Task: estimate the DFT-r2SCAN result for a Zn atom (bonded to 4 O; 2.70 Å from the defect) at interstitial H (charge -1; as a hydroxyl; nearest metals In at 2.3 Å, Zn at 2.4 Å, Zn at 2.6 Å, In at 2.7 Å and Zn at 2.7 Å) in amorphous indium-zinc oxide (1:3 In:Zn) (remark: not checked against measurements; a learned potential made the glass; it may ionize in a larger cell; metals trap two of the electrons, and in HSE06 such forms are almost never as stable as charge +1; without the cell's charged background, about 0.2 eV higher per unit of positive charge; with the core hole its sign may differ).
Answer: initial-state Zn 1s binding-energy shift (relative to its element's mean in the defect-free film) 0.10 eV and initial-state Zn 1s binding-energy shift (relative to the same atom without the defect) 0.10 eV

Task: estimate the r²SCAN+rVV10//rev-vdW-DF2 result for Al(CH3)2Cl adsorbed on Al/Ni-terminated NiAl(110) (remark: the same calculation in rev-vdW-DF2 missed its lab check).
Answer: adsorption energy (negative if bound) -1.28 eV and formation energy (against Al(s), CH4(g), HCl(g) and H2(g)) -1.06 eV

Task: estimate the DFT-HSE06 result for As at an interstitial site (As_i) in ordered Hf0.5Zr0.5O2 (space group P2_1) (alloy with an ordered atomic arrangement) (remark: a lower state may be missing; the guest may have taken a host atom's site; this method missed its lab check).
Answer: lowest stable charge -3 e

Q: What does r²SCAN+rVV10 on rescaled rev-vdW-DF2 geometries give for substitutional N at the W site 5.1 Å below the Si-terminated (112) surface of tetragonal WSi2 (off-site relaxation of N) (remark: the same calculation in rev-vdW-DF2 missed its lab check on pure metals)?
A: The substitution energy (N taken from gaseous NH3 minus 3/2 H2, W returned to solid W) is 4.77 eV.

Task: estimate the r²SCAN + transition-state theory with a kT/h prefactor result for missing O atom near the interface of amorphous Al2O3 with amorphous In3GaZn2O8 (0.4 Å into the amorphous Al2O3 from interface 2, total charge +1, reaction: H in the O vacancy → the vacancy + H on a nearby anion) (remark: one path at one site in one model; not checked against measurements).
Answer: log10 of the zero-point-corrected forward rate per second (at 125 °C) -7.4 and log10 of the zero-point-corrected forward rate per second (at 400 °C) 1.1

Q: What does DFT-r2SCAN give for polar orthorhombic (Pca2_1) ZrO2, Si on 6.25% of cation sites, dopants filling adjacent cation planes in turn, planes normal to the polar phase's c axis (Zr30Si2O64 supercell, zero stress) (remark: not checked against measurements)?
A: The mean optical permittivity is 4.90.

Q: What does LAK + Boltzmann transport with a constant relaxation time give for Zr3Au2Al (space group Fd-3m) (at the r2SCAN equilibrium geometry) (remark: the same calculation in r2SCAN missed its lab check on Hall coefficients for a constant mean free path)?
A: The ordinary weak-field Hall coefficient at 295 K (negative if electron-like) is 16.2 ×10⁻¹⁰ m³/C.

Task: estimate the r²SCAN+rVV10 result for CaGeO3 crystallizing in the ilmenite structure type (space group R-3, zero stress) (remark: not checked against measurements; the ilmenite-type cell's phonons weren't tested).
Answer: mean bond length of Ca 2.312 Å, effective coordination number of Ca 5.6, mean bond length of Ge 1.918 Å and effective coordination number of Ge 5.9

Q: What does ωB97M-V without VV10//ωB97X-D3(BJ) give for gaseous AlMe2(NMe2) (name: (dimethylamido)dimethylaluminium) (remark: not checked against measurements)?
A: The mean static electronic polarizability is 13.0 Å³.

Q: What does DD-RSH-CAM give for Sc replacing Zr (Sc_Zr) in zirconium(IV) silicate (ZrSiO4) (space group I4_1/amd)?
A: The distance from the Sc atom to its nearest neighbour, O (charge +1) is 2.03 Å, the displacement of the Sc atom from the lattice site (charge +1) is 0.26 Å, the distance from the Sc atom to its nearest neighbour, O (charge -1) is 2.16 Å and the displacement of the Sc atom from the lattice site (charge -1) is 0.00 Å.

Task: estimate the HSE06 (partly with r²SCAN force constants) + T-matrix and Boltzmann transport result for Zr on Si's site in zinc-blende GeSi (space group F-43m) (ordered model, neutral, Zr relaxed off the site, 1e20 defects/cm³) (remark: the same calculation in r2SCAN missed its lab check; from a small supercell, whose images affect the defect strongly; the real, disordered material conducts heat much less well).
Answer: lattice thermal conductivity at 300 K (free paths limited by boundaries to 20 nm) 6.56 W/(m K), lattice thermal conductivity at 300 K (free paths limited by boundaries to 100 nm) 11.7 W/(m K) and lattice thermal conductivity at 300 K (free paths limited by boundaries to 1000 nm) 19.3 W/(m K)

Task: estimate the B2GP-PLYP-D3(BJ)//ωB97X-D3(BJ) result for the gas-phase dissociative ionization e⁻ + HfCl3(Me-amd) → HfCl3⁺ + Me-amd + 2 e⁻ (Me-amd: N,N'-dimethylacetamidinato) (remark: not checked against measurements).
Answer: thermochemical threshold energy at 0 K 13.20 eV